Compound & Symmetry & System & Method & Remark & Ideal hydrostatic tensile strength (first peak of the true stress) [GPa] & Engineering mean linear strain at the peak stress [%] \\
\hline
Al3Sc & Pm-3m & L12 structure, in hydrostatic tension & PBEsol & not checked against measurements; in r2SCAN an instability sets in before the peak & 15.2 & 16 \\
platinum dialuminide (PtAl2) & Fm-3m, no. 225 & fluorite phase, under isotropic tensile stress & PBEsol & not checked against measurements; in r2SCAN an instability sets in before the peak & 21.6 & 14 \\